Computed values

Formula  System  Functional  Remark  Result
reaction Rh(MeCp)(chd)* → Rh(cyclo[C(CH2)CHCHCHCH])(chd)* + H* on Rh(111)  chd: 1,3-cyclohexadiene  r2SCAN+rVV10//rev-vdW-DF2  this method puts whole depositions too far uphill; the slab's lower magnetic state isn't used  reaction energy (each species adsorbed separately) -2.54 eV
SiHF3 adsorbate on NiSi2(111), Si-terminated  -  RPBE//rev-vdW-DF2  the same calculation in rev-vdW-DF2 missed its lab check  adsorption energy (negative if bound) 0.08 eV; formation energy (against HF(g), SiH4(g) and H2(g)) -3.44 eV